Simulation summary

- wurtzite Al0.67Sc0.33N with Zn on 4.17% of the cation sites and O on 4.17% of the anion sites, no applied stress, one SQS realization with cell contents Al30Sc16Zn2N46O2: r²SCAN+rVV10 volume per cation site 23.04 Å³, c/a ratio 1.514, mean internal parameter u 0.3993